First-principles data

HLE17 run on NiScAs in F-43m, no. 216 (remark: doubtful) finished: m_e* = 0.98 m_0
HISS run on Au4SnSiS6 in Cm (remark: doubtful: it relaxed to a cell whose proportions differ from the given one's by over 8%) finished: m_e* = 0.88 m_0
TASK run on CsPN2 in Fd-3m, no. 227 finished: m_e* = 0.40 m_0
LDA+U run on Pt2GeO6 in C2/m, no. 12 finished: m_e* = 0.87 m_0
TASK run on PbK3Se3 in C2/m, no. 12 finished: m_e* = 0.64 m_0
r2SCAN meta-GGA run on Rb2CN2 in C2/m, no. 12 finished: m_e* = 0.60 m_0
DFT (PBEsol) run on BeZn3SeTe3 in Amm2 finished: m_e* = 0.12 m_0
r2SCAN meta-GGA run on Ca4AsS2Cl in I4/mmm, no. 139 (remark: doubtful) finished: m_e* = 0.43 m_0
r2SCAN meta-GGA run on Mg4CdO5 in I4/m finished: m_e* = 0.33 m_0
DFT (PBEsol) run on ScInO3 in Imma, no. 74 finished: m_e* = 0.32 m_0
rev-vdW-DF2 run on ordered ZnS0.2Te0.8 in R3m, no. 160 finished: m_e* = 0.09 m_0
DFT-LDA run on AlGaCaSe4 in Cmcm, no. 63 finished: m_e* = 0.44 m_0
r2SCAN+D3(BJ)-ATM run on ordered Mg0.4Zn0.4Cd0.2O in Cm, no. 8 finished: m_e* = 0.26 m_0
HSE06 hybrid DFT run on ordered GaP0.4As0.4Sb0.2 in R3m, no. 160 finished: m_e* = 0.09 m_0
HSE06 hybrid DFT run on ordered LiTa0.5Nb0.5O3 in Imm2, no. 44 finished: m_e* = 0.56 m_0
DFT (PBEsol) run on KFrBr2 in R-3m, no. 166 finished: m_e* = 0.34 m_0
r2SCAN meta-GGA run on Al3BN2P2 in Pm, no. 6 (remark: doubtful: the gap is so narrow that the bands may be inverted) finished: m_e* = 0.27 m_0
DFT (PBEsol) run on ordered K2S0.5Se0.5 in R-3m, no. 166 finished: m_e* = 0.33 m_0
r2SCAN meta-GGA run on Al4GaInAs6 in P3m1, no. 156 finished: m_e* = 0.12 m_0
DFT (PBEsol) run on Rb3OI in Pm-3m, no. 221 finished: m_e* = 0.27 m_0
r2SCAN meta-GGA run on BeNaAs in P-6m2, no. 187 (remark: doubtful) finished: m_e* = 0.39 m_0
HSE06 hybrid DFT run on BaB2ZrS3O3 in P1, no. 1 finished: m_e* = 2.08 m_0
MS-PBEl run on MgK2ZnH4F2 in I4/mmm finished: m_e* = 0.42 m_0
DFT-LDA run on LiHTe in Ama2, no. 40 (remark: doubtful) finished: m_e* = 0.43 m_0